Computed values

compound & space group & system & method & migration barrier for O by vacancies in all three directions [eV] \\
\hline
pyrochlore yttrium dititanate & - & - & r2SCAN (on a learned potential's structures, which DFT didn't relax again where its forces were small, with any size correction from that potential's own relaxations) & 0.31 \\
Pr$_{2}$ZnGeO$_{6}$ & R$\bar{3}$, rhombohedral & ion: O, by: vacancy, directions: 3 & r2SCAN (on a learned potential's structures, which DFT didn't relax again where its forces were small, with any size correction from that potential's own relaxations) & 0.67 \\